Calculated properties

## thermal ALD of Ru on Ru(0001) from Ru(cymene)(chd), then HI, then H2, doses: 10 Pa for 2 s then 100 Pa for 10 s then 100 Pa for 10 s, with 5 s purges, chd: 1,3-cyclohexadiene, cymene: p-cymene
a mean-field microkinetic model on optB88-vdW//rev-vdW-DF2 (worse than guessing on published processes) results
remark: this model missed its lab check; the model has no sink for the precursor's carbon, so any that stays limits growth; no growth of Ru; that may be false, as this functional puts deposition too far uphill
net Ru GPC at 200 °C: 0.00 atoms/nm²